First-principles data

KRbSn2O3 [R-3m]
functional: DFT-PBE
mass density: 4.104 g/cc
mean nearest-neighbor separation: 2.362 Å
a: 6.166 Å
unit-cell parameter c: 15.12 Å
average distance between Rb and its 6 nearest neighbours: 3.085 Å
average distance between K and its 6 nearest neighbours: 3.083 Å

SnSiGe2O8 [Immm]
functional: DFT-PBEsol
mass density: 5.974 g/cc
mean nearest-neighbor separation: 1.849 Å
a: 5.841 Å
b lattice parameter: 6.258 Å
unit-cell parameter c: 6.389 Å
average distance between Sn and its 6 nearest neighbours: 2.018 Å

Hf2Ni2Al [P4/mbm]
functional: DFT-PBE
mass density: 10.35 g/cc
mean nearest-neighbor separation: 2.594 Å
a: 6.984 Å
unit-cell parameter c: 3.299 Å
average distance between Al and its 14 nearest neighbours: 3.012 Å

K2WBrCl5 [I4mm]
functional: DFT (r2SCAN)
mass density: 3.561 g/cc
mean nearest-neighbor separation: 2.631 Å
a: 6.940 Å
unit-cell parameter c: 10.05 Å
mean Cl NN distance: 2.369 Å
mean Br NN distance: 2.525 Å

In4TeSSe2 [Cm]
functional: PBE+D3(BJ)
mass density: 5.361 g/cc
mean nearest-neighbor separation: 2.643 Å
a: 16.89 Å
b lattice parameter: 4.082 Å
unit-cell parameter c: 7.030 Å
conventional unit cell angle β: 96.84 °

Ge4O2SeTe [Pm]
functional: r2SCAN+rVV10
mass density: 5.314 g/cc
mean nearest-neighbor separation: 2.212 Å
a: 4.706 Å
b lattice parameter: 3.589 Å
unit-cell parameter c: 9.788 Å
conventional unit cell angle β: 90.55 °

InAlO3 [R32]
functional: DFT-PBE
mass density: 5.777 g/cc
mean nearest-neighbor separation: 1.991 Å
a: 5.240 Å
unit-cell parameter c: 13.76 Å
average distance between Al and its 6 nearest neighbours: 1.972 Å

Fe6CoNiB8 [C2]
functional: DFT-PBEsol
mass density: 7.215 g/cc
mean nearest-neighbor separation: 1.946 Å
a: 4.110 Å
b lattice parameter: 14.70 Å
unit-cell parameter c: 4.110 Å
conventional unit cell angle β: 90.29 °